First-principles data

r2SCAN+U gives Ag2HfVO5 (space group Pna21) a net magnetic moment of 0.00 μB/atom.